Computed values

With r2SCAN, we obtain for Ca2FeNi3P4 (space group P-4m2) (remark: not the ground state) a net magnetization of 0.25 μB/atom.